organosilicate glass (SiCOH) with two methyl groups to three Si (modelled as Si27C18O45H54), one Xe atom by PBE0-D3(BJ) on r2SCAN+rVV10 geometries (remark: not checked against measurements; the glass is a bond-switching model) -> solution energy E_sol at the lowest-energy site (gas-phase reference, negative = bound, median over 5 simulation cells) -0.25 eV
SiO₂ (amorphous), one H2O molecule by r2SCAN+rVV10 (remark: not checked against measurements; a learned potential made the glass) -> solution energy E_sol at the lowest-energy site (gas-phase reference, negative = bound, median over 5 simulation cells) -0.53 eV, solution energy E_sol including ZPE at the lowest-energy site (vs. the free gas, negative = bound, median of 5 cells) -0.42 eV
sp²-bonded amorphous BN, one Ar atom by PBE0-D3(BJ) on r2SCAN+rVV10 geometries (remark: not checked against measurements; the glass is a bond-switching model; in some cells counted from a lower form of the glass) -> solution energy E_sol at the lowest-energy site (gas-phase reference, negative = bound, median over 5 simulation cells) -0.19 eV
hybrid organosilica glass (SiCOH) with CH₂ substituted for one in four bridging oxygens (simulation cell Si₃₂C₁₆O₄₈H₃₂), one H2O molecule by r2SCAN on r2SCAN+rVV10 geometries (remark: not checked against measurements; the glass is a bond-switching model) -> solution energy E_sol at the lowest-energy site (gas-phase reference, negative = bound, median over 5 simulation cells) -0.40 eV
low-k organosilicate glass (SiCOH) with a 1:3 CH3:Si ratio (Si₃₀C₁₀O₅₅H₃₀ supercell), one CO2 molecule by r2SCAN+rVV10 (remark: not checked against measurements; the glass is a bond-switching model) -> solution energy E_sol at the lowest-energy site (gas-phase reference, negative = bound, median over 5 simulation cells) -0.42 eV, solution energy E_sol including ZPE at the lowest-energy site (vs. the free gas, negative = bound, median of 5 cells) -0.41 eV
Si₄O₅N₂ (amorphous), one Kr atom by r2SCAN on r2SCAN+rVV10 geometries (remark: not checked against measurements; a learned potential made the glass) -> solution energy E_sol at the lowest-energy site (gas-phase reference, negative = bound, median over 5 simulation cells) 0.35 eV
amorphous SiO2 with one OH group to six Si (modelled as Si36O75H6), one Xe atom by PBE0-D3(BJ) on r2SCAN+rVV10 geometries (remark: not checked against measurements; the glass is a bond-switching model) -> solution energy E_sol at the lowest-energy site (gas-phase reference, negative = bound, median over 5 simulation cells) -0.32 eV
Y₂O₃ (amorphous), one H2O molecule by r2SCAN+rVV10 (remark: not checked against measurements; a learned potential made the glass; for the intact gas, which may also react with the glass) -> solution energy E_sol at the lowest-energy site (gas-phase reference, negative = bound, median over 5 simulation cells) -1.11 eV, solution energy E_sol including ZPE at the lowest-energy site (vs. the free gas, negative = bound, median of 5 cells) -1.00 eV
borophosphosilicate glass with a 3:2:14 molar ratio of boron to phosphorus to silicon (model composition Si₂₈B₆P₄O₇₅), one H2O molecule by PBE0-D3(BJ) on r2SCAN+rVV10 geometries (remark: not checked against measurements; the glass is a bond-switching model) -> solution energy E_sol at the lowest-energy site (gas-phase reference, negative = bound, median over 5 simulation cells) -0.70 eV
a-SiCN:H with 39 at.% H (modeled as Si₃₆N₂₂C₂₈H₅₄), one Xe atom by PBE0-D3(BJ) on r2SCAN+rVV10 geometries (remark: not checked against measurements; the glass is a bond-switching model) -> solution energy E_sol at the lowest-energy site (gas-phase reference, negative = bound, median over 5 simulation cells) -0.30 eV
a-C:H with 36 at.% H (modeled as C₉₆H₅₄), one Kr atom by r2SCAN on r2SCAN+rVV10 geometries (remark: not checked against measurements; the glass is a bond-switching model) -> solution energy E_sol at the lowest-energy site (gas-phase reference, negative = bound, median over 5 simulation cells) 0.02 eV
organosilicate glass (SiCOH) with one methyl group to each Si (modelled as Si22C22O33H66), one He atom by r2SCAN on r2SCAN+rVV10 geometries (remark: not checked against measurements; the glass is a bond-switching model) -> solution energy E_sol at the lowest-energy site (gas-phase reference, negative = bound, median over 5 simulation cells) 0.01 eV
Si₃₂P₄O₇₄ supercell representing PSG with Si/P = 8, one CO2 molecule by rev-vdW-DF2 on r2SCAN+rVV10 geometries (remark: not checked against measurements; the glass is a bond-switching model) -> solution energy E_sol at the lowest-energy site (gas-phase reference, negative = bound, median over 5 simulation cells) -0.36 eV
amorphous InGaZnO4, one He atom by r2SCAN+rVV10 (remark: not checked against measurements; a learned potential made the glass) -> solution energy E_sol at the lowest-energy site (gas-phase reference, negative = bound, median over 5 simulation cells) 0.24 eV, solution energy E_sol including ZPE at the lowest-energy site (vs. the free gas, negative = bound, median of 5 cells) 0.29 eV
BSG oxide with a 4:15 B-to-Si atomic ratio (simulation cell Si₃₀B₈O₇₂), one Ar atom by rev-vdW-DF2 on r2SCAN+rVV10 geometries (remark: not checked against measurements; the glass is a bond-switching model) -> solution energy E_sol at the lowest-energy site (gas-phase reference, negative = bound, median over 5 simulation cells) -0.25 eV
H-free amorphous silicon oxycarbide with 9 at.% C (Si₄₂C₁₀O₆₄ model), one CO molecule by PBE0-D3(BJ) on r2SCAN+rVV10 geometries (remark: not checked against measurements; the glass is a bond-switching model; for the intact gas, which may also react with the glass) -> solution energy E_sol at the lowest-energy site (gas-phase reference, negative = bound, median over 5 simulation cells) -0.35 eV
amorphous SiOCN with 11% H (modelled as Si40O40N18C10H14), one CO molecule by PBE0-D3(BJ) on r2SCAN+rVV10 geometries (remark: not checked against measurements; the glass is a bond-switching model; for the intact gas, which may also react with the glass) -> solution energy E_sol at the lowest-energy site (gas-phase reference, negative = bound, median over 5 simulation cells) -0.38 eV
hydrogenated amorphous silicon nitride (a-SiN:H, 20 at.% H, Si₄₄N₆₂H₂₆ supercell), one Kr atom by r2SCAN+rVV10 (remark: not checked against measurements; the glass is a bond-switching model) -> solution energy E_sol at the lowest-energy site (gas-phase reference, negative = bound, median over 5 simulation cells) 0.45 eV, solution energy E_sol including ZPE at the lowest-energy site (vs. the free gas, negative = bound, median of 5 cells) 0.47 eV
H-containing amorphous SiBCN (8 at.% H, simulated as Si₂₈B₂₄N₅₄C₈H₁₀), one He atom by r2SCAN on r2SCAN+rVV10 geometries (remark: not checked against measurements; the glass is a bond-switching model) -> solution energy E_sol at the lowest-energy site (gas-phase reference, negative = bound, median over 5 simulation cells) 0.00 eV
Ta₃N₅ (amorphous), one H2O molecule by rev-vdW-DF2 on r2SCAN+rVV10 geometries (remark: not checked against measurements; a learned potential made the glass; for the intact gas, which may also react with the glass) -> solution energy E_sol at the lowest-energy site (gas-phase reference, negative = bound, median over 5 simulation cells) -0.52 eV
HfO₂ (amorphous), one He atom by r2SCAN+rVV10 (remark: not checked against measurements; a learned potential made the glass) -> solution energy E_sol at the lowest-energy site (gas-phase reference, negative = bound, median over 5 simulation cells) 0.21 eV, solution energy E_sol including ZPE at the lowest-energy site (vs. the free gas, negative = bound, median of 5 cells) 0.26 eV
amorphous Al2O3, one H2O molecule by r2SCAN on r2SCAN+rVV10 geometries (remark: not checked against measurements; a learned potential made the glass; for the intact gas, which may also react with the glass) -> solution energy E_sol at the lowest-energy site (gas-phase reference, negative = bound, median over 5 simulation cells) -0.63 eV
amorphous HfSiO4, one Kr atom by PBE0-D3(BJ) on r2SCAN+rVV10 geometries (remark: not checked against measurements; a learned potential made the glass) -> solution energy E_sol at the lowest-energy site (gas-phase reference, negative = bound, median over 5 simulation cells) -0.19 eV
a-SiCN:H with 21 at.% H (modeled as Si₄₆N₃₂C₂₆H₂₈), one CO molecule by PBE0-D3(BJ) on r2SCAN+rVV10 geometries (remark: not checked against measurements; the glass is a bond-switching model; for the intact gas, which may also react with the glass; in some cells counted from a lower form of the glass) -> solution energy E_sol at the lowest-energy site (gas-phase reference, negative = bound, median over 5 simulation cells) -0.33 eV